Calculated properties

crystal	theory	remark	heat of reaction ΔH at 298 K [kJ mol⁻¹]
SiH2I2 + SiH4 → SiH3SiH2I + HI (silylation, gas phase)	CCSD(T)//ωB97X-D3(BJ)	not checked against measurements	74.0
gas-phase silylation Ni(CH2CHCH2)Cp + SiH4 → Ni(SiH3)Cp + CH3CHCH2	CCSD(T)//ωB97X-D3(BJ)	not checked against measurements; a large T1 diagnostic	134.2